Computed values

r²SCAN ΔSCF on r²SCAN+rVV10 geometries run on Mo(110) (clean surface), Cl atom (bonded to Hf, and to 2 Mo of the surface) of intact adsorbed HfCl4, adsorbed at an areal density of 0.89/nm² (remark: not checked against measurements) finished: Cl 2p3/2 binding energy shift relative to Cl bonded to Hf in gas-phase HfCl4 (work function of the adsorbate-free surface added) = -1.94 eV, initial-state contribution to the Cl 2p3/2 core-level shift relative to Cl bonded to Hf in gas-phase HfCl4, with the work function of the adsorbate-free surface added = 0.93 eV, Cl 2p3/2 BE shift due to final-state effects, referenced to Cl bound to Hf in HfCl4 vapor (WF of the adsorbate-free surface added to the BE) = -2.87 eV
transition-state theory on r²SCAN+rVV10 run on amorphous Si3N4 with 4.3 NH2 and 4.3 NH per nm², reaction [C2H3O2]* + HfCp(NMe2)3 → NMe2* + [C2H3O2]Hf(C5H5)(NMe2)2 (HfCp(NMe2)3 = (cyclopentadienyl)tris(dimethylamido)hafnium) at a full inhibitor layer of acetic acid (bound by AcOH + NH2* → C2H3O2* + NH3; 4.3 per nm²), less one molecule per cell,, 1.16 nm² cell, gas at 10 Pa (remark: not checked against measurements; from a constrained structure, not a true saddle; its edge-sharing tetrahedra may be unusually reactive; one patch of a glass that a learned potential made; the slab has a lower form; with estimated vibrations) finished: log10 of the attempt frequency for reaction from the adsorbed state in s⁻¹ at 250 °C = 10.3, lg(k/s⁻¹) for the reaction starting from the adsorbed state, 250 °C = -5.9
a collision-limit estimate on ωB97M-V//PBE0-D3(BJ) run on gas-phase reaction MoO2(iPr-amd)2 → MoO(iPr-amd)2 + O, iPr-amd: N,N'-diisopropylacetamidinato (remark: not checked against measurements; the functionals disagree widely) finished: log₁₀ of the upper-bound high-pressure-limit rate coefficient in s⁻¹ at 200 °C = -37.3, log₁₀ of the upper-bound high-pressure-limit rate coefficient in s⁻¹ at 300 °C = -27.7, log₁₀ of the upper-bound high-pressure-limit rate coefficient in s⁻¹ at 400 °C = -20.9
LDA run on AbA/CaC/AbA-stacked 3-layer MoSe2, planes listed from the bottom, A/B/C for anions, doped via symmetric top and back gates, Fermi-Dirac smearing of 300 K, atomic coordinates frozen (remark: not checked against measurements) finished: fraction of holes in layer 1 from the bottom at p = 0.3×10¹³ cm⁻² = 0.22, fraction of holes in layer 2 from the bottom at p = 0.3×10¹³ cm⁻² = 0.57, fraction of holes in layer 3 from the bottom at p = 0.3×10¹³ cm⁻² = 0.22, proportion of carriers residing in layer 1 from the bottom for a total sheet electron density of 0.3×10¹³ cm⁻² = 0.23, proportion of carriers residing in layer 2 from the bottom for a total sheet electron density of 0.3×10¹³ cm⁻² = 0.54, proportion of carriers residing in layer 3 from the bottom for a total sheet electron density of 0.3×10¹³ cm⁻² = 0.23
B3LYP-D4/C-PCM run on fourth transition state in the aqueous cleavage of the Si-N bond of Si(NH2)3-N(CH3)SiH3 (a cluster model of SiCN) by water (helped by H3PO4), 3 further explicit waters, etchant at 1 mol/L, associative path; at this point: Si-O forms finished: r(Si–N_leaving) = 1.710 Å, magnitude of the unstable-mode frequency = 70 1/cm, forming Si–O bond distance = 3.145 Å, angle between the forming bond and the leaving-group bond = 162 degrees
optB88-vdW//rev-vdW-DF2 run on surface decomposition of SiHBr2* to SiBr2* + H* on the Si termination of Mo3Si(110) (remark: not checked against measurements) finished: reaction energy at infinite separation of the adsorbed species = 0.29 eV
transition-state theory on rev-vdW-DF2//r²SCAN+rVV10 run on unpassivated Ir(111) surface, reaction MoO2Cl* → MoO2* + Cl* (further dissociation; following MoO2Cl2 → MoO2Cl* + Cl*; the grafted Mo is bonded to three Ir of the surface), 1.02 nm² surface cell (remark: not checked against measurements) finished: lg(k/s⁻¹) at 100 °C = 4.2, lg(k/s⁻¹) at 200 °C = 6.0, lg(k/s⁻¹) at 300 °C = 7.1, lg(k/s⁻¹) at 400 °C = 8.0
r²SCAN ΔSCF run on low quartz (SiO2), substitutional C on the Si site neighboring an O vacancy defect, charge +2, atom: C with 3 O at 1.27 to 1.29 Å, part of the defect (remark: such values missed their lab check; an unsure alignment; less sure, as charge may have moved towards the hole) finished: C 1s core-level binding energy shift relative to substitutional C on the Si site in charge state 0 = 1.69 eV
optB88-vdW//rev-vdW-DF2 run on adsorbed C2H2 on Si-terminated NiSi2(111) (remark: the same calculation in rev-vdW-DF2 missed its lab check on binding energies) finished: free energy of adsorption with harmonic vibrational contributions at 200 °C and 10 Pa = -0.56 eV, free energy of adsorption with harmonic vibrational contributions at 300 °C and 10 Pa = -0.29 eV, free energy of adsorption with harmonic vibrational contributions at 400 °C and 10 Pa = -0.03 eV
PBE0-D3(BJ)//ωB97X-D3(BJ) run on gaseous AgCl(CNMe), name: chloro(methyl isocyanide)silver (remark: not checked against measurements) finished: vertical ionization energy = 9.08 eV, adiabatic IE = 9.06 eV, electron affinity E(optimized neutral) − E(optimized anion) = 0.70 eV, vertical photodetachment energy of the anion = 1.83 eV
HSE06 + Boltzmann transport with a constant mean free path run on yttrium germanide Y5Ge3 (No. 193), relaxed using the r2SCAN functional (remark: the same calculation in r2SCAN missed its lab check) finished: ordinary low-field Hall coefficient R_H for B ∥ a at 295 K (negative for electrons) = -12.8 ×10⁻¹⁰ m³/C, 295 K low-field ordinary Hall coefficient (B along c, electrons negative, holes positive) = -19.4 ×10⁻¹⁰ m³/C, directional mean of the ordinary Hall coefficient for ω_cτ ≪ 1 at 295 K (R_H < 0 for electrons) = -15.0 ×10⁻¹⁰ m³/C
B3LYP-D4/C-PCM run on the first intermediate in the aqueous cleavage of the Ge-Si bond of Ge(SiH3)2(OH)-SiH3 (a cluster model of SiGe) by F⁻, 3 further explicit waters, etchant at 1 mol/L, associative path; at this point: adduct finished: r(Ge–Si_leaving) = 2.386 Å, new Ge–F bond length = 2.299 Å, ∠(new ligand–central atom–leaving group) = 81 degrees
r²SCAN on r²SCAN+rVV10 geometries run on gaseous bis(tert-butylimido)bis(dimethylamido)molybdenum (Mo(NtBu)2(NMe2)2), Mo atom (bonded to 4 N), isolated, in vacuum finished: atoms-in-molecules (AIM) charge on Mo in the ground state = 2.22 e, final-state partial charge on Mo from Bader analysis, including the charge of the core hole = 1.87 e
r²SCAN ΔSCF on r²SCAN+rVV10 geometries run on Ru(0001) (clean surface), Cl atom (bonded to 3 Ru of the surface; one of 3 alike) of reacted GeCl4 (split into ClGe (on Ru) and 3 × Cl (on Ru)), adsorbed at an areal density of 0.99/nm² (remark: its lab check passed, but had no case like this; other products may be lower) finished: E_B(Cl 2p3/2) (E_F = 0, calibrated to one experimental line) = 198.78 eV
PBEsol on r²SCAN+rVV10 geometries run on rutile TiO2, (100) film at +1% biaxial strain, space group C2/m, the ideal rutile cell's axes (remark: this method missed its lab check; its symmetry isn't settled) finished: high-frequency dielectric constant along a = 7.38, bb component of the electronic dielectric tensor = 7.55, cc component of the high-frequency dielectric tensor ε_∞ = 8.89
PBEsol (partly with r²SCAN force constants) + T-matrix and Boltzmann transport run on zinc-blende GaP (No. 216), substitutional Mo on the Ga site, defect conc. 1E20/cm3, q = +1, 2 unpaired e⁻, excl. free-carrier scattering (remark: the same calculation in r2SCAN missed its lab check on dopants that give free carriers; the defect's scattering is probably a little low; leaves out scattering by the defect's spin or reorientation; from a small supercell, whose images affect the defect strongly) finished: relative lowering of the 300 K lattice thermal conductivity = 44 %, defect contribution to the thermal resistivity at 300 K = 8.2 m K/kW
HSE06 run on rhombohedral GeTe, interstitial Au finished: d_NN(Au–Ge) at q = +1 = 2.54 Å
DD-r²SCAN run on monoclinic HfO2, substitutional As on the O site, at the O site with 3 Hf neighbors (average distance 2.08 Å), spin moment 1 μB in the 0 charge state and 0 μB in the -1 charge state (remark: one charge is never the lowest (negative U); such barriers missed their lab check, and real ones can be far lower) finished: classical thermal barrier for electron capture from the 1D configuration-coordinate model, starting charge state 0 = 0.74 eV, Marcus activation energy for electron capture by the defect in charge state 0 = 0.74 eV
r²SCAN+rVV10 run on H-covered Ge(001)-2×1, with its top layer of Si, band of the bend of SiH bonded to two Ge (mixed with the bend of H bonded to two Si; the lower in wavenumber of 2 such; one mode per cell) at the reacting site after the step H* + H* → H2(g) (with both atoms from the first of two neighbouring top atoms that aren't dimerised (SiH-H and SiH-H); each site atom also has an outer H), 2.6 nm² cell (remark: the product may have lower forms) finished: band composition (share of the assigned motion) = 55 %
transition-state theory with Eckart tunneling on r²SCAN-D4//ωB97X-D3(BJ) run on the gas-phase protolysis Ni(CH2CHCH2)2 + N2H4 → Ni(CH2CHCH2)(NH2NH) + CH3CHCH2 (remark: the same calculation in ωB97M-V missed its lab check on rates) finished: log₁₀[k_∞(100 °C)/(cm³ molec⁻¹ s⁻¹)] = -19.7, log₁₀[k_∞(200 °C)/(cm³ molec⁻¹ s⁻¹)] = -18.5, log₁₀[k_∞(300 °C)/(cm³ molec⁻¹ s⁻¹)] = -17.7, log₁₀[k_∞(400 °C)/(cm³ molec⁻¹ s⁻¹)] = -17.1
LAK on r²SCAN geometries run on amorphous InGaZnO4 quenched at 3 K/ps, O atom (bonded to 1 In, 1 Ga and 1 Zn; to 2 In, 1 Ga and 1 Zn without the defect; 3.58 Å from the defect) at an O vacancy (charge +2; the missing O was bonded to 1 In, 1 Ga and 1 Zn; nearest metals Zn at 2.3 Å, Zn at 2.8 Å, Ga at 3.0 Å, Ga at 3.0 Å and In at 3.2 Å) (remark: such values missed their lab check; a learned potential made the glass) finished: ¹⁷O quadrupolar coupling constant C_Q = 3.43 MHz
RPBE on r²SCAN geometries run on titanium boride TiB2 (No. 191), substitutional Co on the Ti site, Δμ_i ≤ 0 and vacancy E_f ≥ 0 as the only bounds on the rich limits, no limits from other compounds (remark: not checked against measurements; may not be converged with the cell's size) finished: defect formation energy of dissolved Co, Ti-rich chemical potentials, bulk Co reference = 4.13 eV, defect formation energy of dissolved Co, B-rich chemical potentials, bulk Co reference = 1.02 eV
GGA-PBEsol run on C_O in the TiN(001)/m-ZrO2(010)/TiN(001) stack, 3.1 Å from the electrode's outer plane at interface 1, in the monoclinic ZrO2, at a site bonded to 1 Ti + 2 Zr, 9.2×10¹³ per cm² (remark: one site in one model; the defect moves or rebonds away from this site) finished: Bader electrons gained by the electrode from the defect = -0.55, charge state of the C atom by Bader charge partitioning = -1.69 e
transition-state theory with Eckart tunneling on r²SCAN-D4//ωB97X-D3(BJ) run on gas-phase abstraction reaction of SnCl2 with SiH3 to give SnCl and SiH3Cl (remark: overstated, as the saddle lies below the reactants) finished: log₁₀[k_∞(100 °C)/(cm³ molec⁻¹ s⁻¹)] = -9.4, log₁₀[k_∞(200 °C)/(cm³ molec⁻¹ s⁻¹)] = -9.7, log₁₀[k_∞(300 °C)/(cm³ molec⁻¹ s⁻¹)] = -10.2, log₁₀[k_∞(400 °C)/(cm³ molec⁻¹ s⁻¹)] = -10.7